a-InGaZnO4, O atom (bonded to 1 In, 1 Ga and 1 Zn at 1.86 to 2.09 Å), quenched, defect-free, sample ID 1
functional: r²SCAN
remark: such values missed their lab check; a learned potential made the glass
¹⁷O quadrupolar coupling constant C_Q: 4.49 MHz
asymmetry ηQ of the quadrupole coupling tensor: 0.59

amorphous indium gallium zinc oxide with an atomic ratio of In:Ga:Zn = 10:1:1, O atom (bonded to 4 In at 2.15 to 2.32 Å), quenched, defect-free, sample ID 4
functional: HSE06 on r²SCAN geometries
remark: such values missed their lab check; a learned potential made the glass
¹⁷O quadrupolar coupling constant C_Q: 4.89 MHz

amorphous indium gallium zinc oxide with an atomic ratio of In:Ga:Zn = 4:2:3, O atom (bonded to 2 In, 1 Ga and 1 Zn; 3.25 Å from the defect) at an O vacancy holding one H (charge -1; as H on metal; the missing O was bonded to 1 In, 1 Ga and 2 Zn; nearest metals Zn at 1.6 Å, In at 2.0 Å, In at 2.2 Å, Zn at 2.3 Å and Ga at 3.0 Å)
functional: HSE06 on r²SCAN geometries
remark: such values missed their lab check; a learned potential made the glass; it may ionize in a larger cell; metals trap two of the electrons, and in HSE06 such forms are almost never as stable as charge +1
¹⁷O quadrupolar coupling constant C_Q: -2.98 MHz

amorphous In-Ga-Zn oxide (In:Ga:Zn = 3:1:1), O atom (of a hydroxyl; neighbours Zn at 2.14 Å (which has 4 O), In at 2.16 Å (6 O), In at 2.22 Å (6 O); H at 1.005 Å; 1.0 Å from the defect) at interstitial H (charge -1; as a hydroxyl; nearest metals Zn at 2.5 Å, Ga at 2.5 Å, Zn at 2.5 Å, In at 2.6 Å and In at 2.8 Å)
functional: r²SCAN
remark: such values missed their lab check; a learned potential made the glass; it may ionize in a larger cell; metals trap two of the electrons, and in HSE06 such forms are almost never as stable as charge +1; includes a lasting rearrangement of the glass; the sign means little, as η is near 1
¹⁷O quadrupolar coupling constant C_Q: 2.95 MHz
asymmetry ηQ of the quadrupole coupling tensor: 0.97